DFT results

Calculations on Ru(CO)3 on the (10-15) surface of ruthenium with rev-vdW-DF2 yield a minimum Ru-Ru bond length between adsorbate and surface of 2.70 angstrom, a shortest adsorbate-to-substrate C–Ru bond distance of 2.07 angstrom, a shortest adsorbate-to-substrate O–Ru bond distance of 2.38 angstrom, a length of the longest Ru-C bond within the adsorbed species of 1.99 angstrom and a length of the longest C-O bond within the adsorbed species of 1.22 angstrom.